Calculated properties

- OsWKO₆ [P312]: PET-OMat-S (machine-learned potential) frequency of the lowest Γ-point optical mode (negative values denote imaginary frequencies) 84.70 cm-1
- Sn₂WO₆ [P4₂/mnm]: PET-OMat-S (machine-learned potential) frequency of the lowest Γ-point optical mode (negative values denote imaginary frequencies) 94.36 cm-1
- NiRu₂ [Cmcm]: r2SCAN frequency of the lowest Γ-point optical mode (negative values denote imaginary frequencies) 126.1 cm-1
- MoTa₅Si₂ [P4̄m2]: PET-OMat-S (machine-learned potential) frequency of the lowest Γ-point optical mode (negative values denote imaginary frequencies) 83.54 cm-1